DFT results

Compound; Space group; System; Theory; Result
ZnPb3Se4; P4/mmm, No. 123; -; HSE06 hybrid DFT; volume 27.4 Å³/atom
Ga2CuHf; P4/mmm, No. 123; -; HSE06 hybrid DFT; calculated band gap 0.00 eV
PtCuMo; I4mm, No. 107; -; r2SCAN meta-GGA; "density of states within about 0.2 eV of the Fermi level 0.466 states/eV per atom; mean Fermi velocity 5.207 10⁵ m/s; Drude plasma energy (mean over directions) 5.253 eV; Drude plasma energy (in the basal plane) 5.735 eV; resistivity times mean free path, ρλ (mean over directions) 10.80 10⁻¹⁶ Ω m²; resistivity times mean free path, ρλ (in the basal plane) 9.317 10⁻¹⁶ Ω m²"
AlGaN2; Pmn2_1, No. 31; (001)-plane biaxial strain: -4.5%; DFT (PBEsol); calculated smallest direct gap 2.929 eV